Calculated properties

Task: estimate the r²SCAN result for Hf on Si's site next to Mg on Si's site in beta-Si3N4 (P63/m) (net spin 0 μB at charge 0 and 1 μB at charge -1) (remark: this method missed its lab check).
Answer: (0/1-) level relative to the valence band maximum 0.02 eV and (0/1-) level's depth below the conduction band minimum 4.97 eV

Task: estimate the DD-r²SCAN result for Zn on Si's site in 4H-SiC (P63mc) (on the hexagonal site of Si, net spin 1 μB at charge -1 and 0 μB at charge -2).
Answer: (1-/2-) level relative to the valence band maximum 1.42 eV and (1-/2-) level's depth below the conduction band minimum 2.09 eV

Q: What does DD-r²SCAN give for C on the O site (C_O) in cassiterite (SnO₂) (M_tot = 0 μ_B at q = +4, M_tot = 1 μ_B at q = +3, metastable state at q = +3) (remark: it has rearranged away from the named sites; one charge is never the lowest (negative U); the same atoms are lower as another defect; an unsure charge correction)?
A: The (4+/3+) level relative to the valence band maximum is 2.97 eV and the (4+/3+) level's depth below the conduction band minimum is 1.02 eV.

Task: estimate the HSE06 result for C on Si's site next to F on O's site in alpha-quartz SiO2 (P3221) (net spin 0 μB at charge +1 and 1 μB at charge 0, in a metastable form at charge 0).
Answer: (1+/0) level relative to the valence band maximum 5.18 eV and (1+/0) level's depth below the conduction band minimum 2.64 eV

Q: What does DD-RSH-CAM give for Cr at an interstitial site (Crᵢ) in Bi3 Sb1 Te6 (#166) (alloy with ordered site occupancies) (remark: a lower state may be missing; spin-orbit coupling matters here, and is left out; less sure for a partly filled d or f shell; this method missed its lab check)?
A: The (2+/1+) level relative to the valence band maximum is 0.36 eV and the (2+/1+) level's depth below the conduction band minimum is 0.21 eV.

Task: estimate the r²SCAN result for Be on Al's site next to Mg on Al's site in wurtzite AlN (P63mc) (in its lowest form at each charge) (remark: the pair may not be bound; its two charges lie on unlike sites or axes; not checked against measurements).
Answer: (1-/2-) level relative to the valence band maximum 1.21 eV, pressure coefficient of ε(-1/-2) − E_V 5 meV/GPa and pressure dependence of the (-1/-2) level depth below E_C, d(E_C − E_T)/dP 38 meV/GPa

Task: estimate the r²SCAN+rVV10 with HSE06 band edges result for Fe at an interstitial site (Feᵢ) in ordered Ga₀.₅Al₀.₅Sb (#115) (alloy with ordered site occupancies) (remark: a lower state may be missing; spin-orbit coupling matters here, and is left out; less sure for a partly filled d or f shell).
Answer: (1+/0) level relative to the valence band maximum 0.81 eV and (1+/0) level's depth below the conduction band minimum 0.28 eV

Q: What does DD-RSH-CAM give for Ir on the Ti site (Ir_Ti) in ordered PbZr₀.₅Ti₀.₅O₃ (#160) (remark: spin-orbit coupling matters here, and is left out; less sure for a partly filled d or f shell; a charge may not be stable; an unsure finite-size correction)?
A: The (5+/3+) level relative to the valence band maximum is 0.17 eV and the (5+/3+) level's depth below the conduction band minimum is 4.24 eV.